First-principles data

| Formula | Space group | Case | Method | Result |
|---|---|---|---|---|
| zinc-blende Sn0.5Si0.5 | - | carriers: both | a model fitted to full electron-phonon transport (PBEsol, on bands fitted to HSE06's, with spin-orbit coupling) | optimal orientation-averaged p-type S²σ from a model fitted to full e-ph matrix elements 47 μW/(cm K²) |
| PtTe5 | C2/m, no. 12 | - | r2SCAN+rVV10 | E_p,mid/E_p,max of the three principal plasma energies 0.43; solar absorptivity of a planar surface 23 %; daylight transmittance at a film thickness of 10 nm 27 %; LSPR quality factor −ε′/ε″ (λ = 532 nm) 1.43; reflectance at 532 nm 75 %; reflectance contrast between polarisations at 532 nm 10 points |